DFT results

monoclinic IrBrCl₂ (Cm) by r2SCAN meta-GGA → r2SCAN gap without the coupling 1.99 eV